Computed values

| Crystal | Symmetry | Theory | Density of states within about 0.4 eV of the Fermi level [states/eV per atom] |
|---|---|---|---|
| Ca$_{6}$PdAu$_{5}$ | #12 | r2SCAN meta-GGA | 0.550 |